Calculated properties

BaPbF6 (R-3) (+2.25% shear strain between [1-100] and [0001]) was studied in DFT-r2SCAN, where its lowest Γ-point phonon frequency excluding acoustic modes (imaginary reported as negative) equals 89.39 cm⁻¹, its ⟨ε<sub>∞</sub>⟩ equals 2.585 and its n<sub>∞</sub> (orientational average) equals 1.608.
TiZn2Si (P4/mmm) was studied in HSEsol, where its lowest Γ-point phonon frequency excluding acoustic modes (imaginary reported as negative) equals 161.2 cm⁻¹.
Within AM05, MgMoN<sub>2</sub> (P6<sub>3</sub>/mmc, No. 194) (under uniaxial strain of +2% in the [0001] direction, other dimensions fixed) is found to have a lowest Γ-point phonon frequency excluding acoustic modes (imaginary reported as negative) of 114.9 cm⁻¹, a ⟨ε<sub>∞</sub>⟩ of 11.28 and a n<sub>∞</sub> (orientational average) of 3.358.
Within DFT-r2SCAN, CdZn3Te4 (P-4m2) (+0.8% biaxial strain in the (001) plane) is found to have a lowest Γ-point phonon frequency excluding acoustic modes (imaginary reported as negative) of 38.59 cm⁻¹, a ⟨ε<sub>∞</sub>⟩ of 7.807 and a n<sub>∞</sub> (orientational average) of 2.794.
Within DFT-PBEsol, PbSi<sub>3</sub>C<sub>3</sub>Sn (Pm, No. 6) (under biaxial strain of +2% in the (001) plane, other dimensions fixed) is found to have a lowest Γ-point phonon frequency excluding acoustic modes (imaginary reported as negative) of 66.62 cm⁻¹.
D019 Ti<sub>3</sub>Sn was studied in PET-OMat-S (machine-learned potential), where its lowest Γ-point phonon frequency excluding acoustic modes (imaginary reported as negative) equals 78.39 cm⁻¹.
Within DFT-HSE06, NiAgAl (Cmcm, No. 63) (remark: doubtful: it relaxed to a cell whose proportions differ from the given one's by over 8%) is found to have a lowest Γ-point phonon frequency excluding acoustic modes (imaginary reported as negative) of 68.57 cm⁻¹.
AgIn<sub>3</sub>As<sub>2</sub>S<sub>2</sub> (P-4m2, No. 115) (at 1.5 GPa) was studied in DFT-PBEsol, where its lowest Γ-point phonon frequency excluding acoustic modes (imaginary reported as negative) equals 32.13 cm⁻¹.
Hf<sub>2</sub>TaAl (P4/mmm, No. 123) was studied in rev-vdW-DF2, where its lowest Γ-point phonon frequency excluding acoustic modes (imaginary reported as negative) equals 117.5 cm⁻¹.
CoCuAl (P4/nmm) was studied in DFT-PBEsol, where its lowest Γ-point phonon frequency excluding acoustic modes (imaginary reported as negative) equals 135.5 cm⁻¹.
Within DFT-r2SCAN, CaFe<sub>2</sub>Al<sub>3</sub> (P4/mmm, No. 123) is found to have a lowest Γ-point phonon frequency excluding acoustic modes (imaginary reported as negative) of 113.4 cm⁻¹.
In<sub>3</sub>Ga<sub>4</sub>P<sub>7</sub> (R3m, No. 160) was studied in DFT-r2SCAN, where its lowest Γ-point phonon frequency excluding acoustic modes (imaginary reported as negative) equals 37.42 cm⁻¹, its average lattice thermal conductivity at room temperature equals 35.62 W/(m·K), its 300 K lattice thermal conductivity (LTC) transverse to the c axis equals 39.85 W/(m·K), its lattice thermal conductivity κ<sub>L</sub> along c at room temperature equals 27.15 W/(m·K) and its average lattice thermal conductivity of the isotopically pure crystal at room temperature equals 36.61 W/(m·K).